First-principles data

- Ti₅WGe₂Si₂ [Cmmm, No. 65]: PET-OMat-S (machine-learned potential) energy of formation -0.38 eV per atom
- LiBaGaP₂ [C2/m, No. 12]: HSE06 energy of formation -0.90 eV per atom
- CoSeBr [Pmmn]: rVV10 energy of formation -0.44 eV per atom
- CsRbZn₂P₂ [P-3m1, No. 164]: r2SCAN energy of formation -0.54 eV per atom
- PtGeTe [Pca21]: PET-MAD-S 1.6 (machine-learned potential) energy of formation -0.50 eV per atom
- Ag₂Al₂STe₃ [C2, No. 5]: HSE06 energy of formation -0.57 eV per atom
- Ba₃Sr₂Pd [Immm, No. 71]: r2SCAN energy of formation -0.22 eV per atom
- ZrTiGeSi3 [C2]: MACE-MPA-0 (machine-learned potential) energy of formation -0.48 eV per atom
- Ti₂Sn₃SSe₉ [Cm, No. 8]: HSE06+D3(BJ) (remark: doubtful: it includes the strain energy of another functional's geometry) energy of formation -0.67 eV per atom
- LaAuAl₃Ga₃ [P4mm, No. 99]: r2SCAN energy of formation -0.48 eV per atom
- Ba2Cu2O3 [C2/m]: MACE-MPA-0 (machine-learned potential) energy of formation -1.77 eV per atom
- Ag12SnGeS2O16 [I-4m2]: r2SCAN energy of formation -0.84 eV per atom
- V4InC2As [P-6m2]: HSE06 (remark: doubtful: it includes the strain energy of another functional's geometry) energy of formation -0.57 eV per atom
- Sc₄Ni₅Zn [P4/mmm, No. 123]: PET-OMat-S (machine-learned potential) energy of formation -0.45 eV per atom
- Sc₈Fe₂InGa₅ [I4/mmm, No. 139]: MS1 (remark: doubtful: it includes the strain energy of another functional's geometry) energy of formation -0.52 eV per atom
- Zr₃NbC₂N₂ [R-3m, No. 166]: r2SCAN energy of formation -1.45 eV per atom